DFT results

[r²SCAN+SOC] AlTa2C MAX phase (P6_3/mmc), +2.4% biaxial strain in the (10-10) plane: electronic density of states near the Fermi level (within about 0.2 eV) = 0.329 states/eV per atom, E_strain = 19.08 meV/atom, average of the two in-plane principal stresses (tension taken as positive) = 8.822 GPa
[BEEF-vdW] Ge3Si2C (I-4m2), at 10 GPa: electronic density of states near the Fermi level (within about 0.2 eV) = 0.029 states/eV per atom
[HISS] W2NiSi (P4/mmm): electronic density of states near the Fermi level (within about 0.2 eV) = 0.366 states/eV per atom, mean magnitude of the group velocity on the Fermi surface = 6.591 10⁵ m/s
[SCAN] TiPdAu2 (Pmmn): electronic density of states near the Fermi level (within about 0.2 eV) = 0.547 states/eV per atom
[optB86b-vdW] Ni2AlSi2 (P-3m1): electronic density of states near the Fermi level (within about 0.2 eV) = 0.281 states/eV per atom
[LDA] GaInScY (F-43m): electronic density of states near the Fermi level (within about 0.2 eV) = 0.565 states/eV per atom, mean magnitude of the group velocity on the Fermi surface = 3.852 10⁵ m/s
[r²SCAN+D3(BJ)] Y3SbSe2 (Immm): electronic density of states near the Fermi level (within about 0.2 eV) = 0.414 states/eV per atom
[GGA-PBEsol] NiLi (R-3m), on the lattice of MgNi (remark: doubtful: the average over energy may be far from the value at the Fermi level itself, and can even change the other way): electronic density of states near the Fermi level (within about 0.2 eV) = 1.109 states/eV per atom
[r²SCAN+rVV10] NiRuLaCa (Amm2): electronic density of states near the Fermi level (within about 0.2 eV) = 0.988 states/eV per atom, mean magnitude of the group velocity on the Fermi surface = 2.193 10⁵ m/s
[optB88-vdW] B8 AlAs, -2.4% biaxial strain in the (0001) plane: electronic density of states near the Fermi level (within about 0.2 eV) = 0.254 states/eV per atom, mean magnitude of the group velocity on the Fermi surface = 5.662 10⁵ m/s, average of the two in-plane principal stresses (tension taken as positive) = -3.806 GPa
[HSE06] orthorhombic SnAg3, +1% biaxial strain in the (001) plane: electronic density of states near the Fermi level (within about 0.2 eV) = 0.207 states/eV per atom, E_strain = 1.476 meV/atom, average of the two in-plane principal stresses (tension taken as positive) = 1.105 GPa
[r²SCAN+SOC] Mo5Al (Cmmm): electronic density of states near the Fermi level (within about 0.2 eV) = 0.569 states/eV per atom